{"formula": "clean Mo(110) surface", "case": "surface Mo atom (bonded to 10 Mo, and to 2 C of the adsorbate; level with the adsorbate-free surface's top heavy atom; one of 2 alike) beside intact adsorbed MgCp2, coverage 0.89 per nm²", "xc": "r2SCAN+rVV10", "remark": "partly dissociated, with a bond stretched by over 18%", "shortest Mo–Mo bond length [Å]": 2.65, "longest Mo–Mo bond [Å]": 3.19, "bond length between surface Mo and adsorbate C [Å]": 2.30}